First-principles data

orthorhombic Ni$_4$As$_3$Bi (Pmm2) by SevenNet-l3i5 (machine-learned potential) → volume 16 Å3/atom
monoclinic ordered Sn$_{0.5}$Ge$_{0.5}$O$_2$ (P2$_1$/c), (0 1 0) surface plane, t$_{film}$ = 9.3 Å by HSE → calculated minimum direct energy gap 3.391 eV
ScNbCo2Sb2 (R3m) by GGA-PBE (remark: doubtful: it includes the strain energy of another functional's geometry) → heat of formation -0.5 eV/atom
trigonal NaCuCl$_2$ (P3m1), (11$\bar{2}$0) surface plane, t$_{film}$ = 6.1 Å by GGA-PBE → surface energy σ 0.0 J/m²